formula & case & method & remark & result \\
\hline
BPSG with an atomic ratio B:P:Si = 3:2:14 (modeled as Si$_{28}$B$_6$P$_4$O$_{75}$) & reaction P-O + HF → P-F + H-O of one molecule with one P-O bond, at one 1.56 Å bond picked as typical, with the attacked P bonded to 4 O, and the leaving O to 1 P and 1 Si at an angle of 134° to the bond, in the product & r²SCAN+rVV10 & the glass is a bond-switching model & Bader effective charge of the P being attacked 3.78 e; net atomic charge of the leaving O from Bader analysis -1.51 e; Bader charge on the F atom of the molecule -0.82 e; Bader effective charge of the H atom that undergoes transfer 0.70 e \\
phosphosilicate glass (PSG) with P:Si = 1:8 (Si$_{32}$P$_4$O$_{74}$ model) & reaction P=O + NH3 → P(NH2)-OH of one molecule with one P=O bond, at one 1.45 Å bond picked for a low transition state and for a low product, with the attacked P bonded to 4 O, and the double bond's O to 1 P, with the molecule beside it, before it reacts & r²SCAN+rVV10 & the glass is a bond-switching model; other bonds change too & Bader effective charge of the P being attacked 3.77 e; Bader charge on the O atom of the double bond -1.46 e; Bader charge on the N atom of the molecule -1.42 e; Bader effective charge of the H atom that undergoes transfer 0.49 e \\